DFT results

According to HSE06 with spin–orbit coupling, holes in the valence band of Cu6S8TaV in P-4m2 has a Seebeck coefficient S at T = 900 K and doping concentration 1e+18 cm⁻³ of 736 uV/K, a Seebeck coefficient S at T = 900 K and doping concentration 1e+19 cm⁻³ of 538 uV/K, a Seebeck coefficient S at T = 900 K and doping concentration 1e+20 cm⁻³ of 340 uV/K and a Seebeck coefficient S at T = 900 K and doping concentration 1e+21 cm⁻³ of 151 uV/K.